First-principles data

Calculations on N-phase sodium niobate with r2SCAN, of the electrons alone, at long wavelengths yield a linear birefringence of 0.080 and a refractive index n of 2.184.
Calculations on lithium metavanadate in Cc with r2SCAN, of the electrons alone, at long wavelengths yield a linear birefringence of 0.135 and a refractive index n of 1.682.
Calculations on Ta3V5O20 in P1 with r2SCAN+U, of the electrons alone, at long wavelengths yield a linear birefringence of 0.182 and a refractive index n of 2.145.
Calculations on uranium tungsten oxide (UWO$_{6}$) in P2$_{1}$/c with r2SCAN+U, of the electrons alone, at long wavelengths yield a linear birefringence of 0.193 and a refractive index n of 1.970.